DFT results

compound; system; theory; remark; new B-Si bond length in the product [Å]; new H-Si bond length in the product [Å]
clean, stepped (001) surface of silicon (2×1, SB steps, rebonded edge); reaction BH3(g) → BH2* + H* (dissociative adsorption) at two neighbouring rebonded atoms at a step's foot (bare Si and bare Si), in-plane supercell area 4.73 nm²; r2SCAN+rVV10; "a structure isn't fully relaxed; the steps were kept buckled, though a level form with spins is lower in some methods"; 1.92; 1.49
clean Si(001)-(2×1) with a subsurface Ge atom under the reaction site; reaction BH3(g) → BH2* + H* (dissociative adsorption) at the two atoms of one dimer (bare Si and bare Si), in-plane supercell area 2.36 nm²; r2SCAN+rVV10; -; 1.94; 1.50